Q: What does HSE06 (partly with r²SCAN force constants) + T-matrix and Boltzmann transport give for nitrogen vacancies in β-Si₃N₄ (isotropic average, 1 × 10²⁰ cm⁻³ defects of charge +1 at the N(2c) site on the C_3 axis, excluding scattering by free carriers) (remark: the same calculation in r2SCAN missed its lab check on dopants that give free carriers; the defect's scattering is probably a little low; this method makes the pure crystal's conductivity far too high; a lower structure may have been missed; this charge state may not be the stable one)?
A: The additional thermal resistivity at 300 K is 4.7 m K/kW.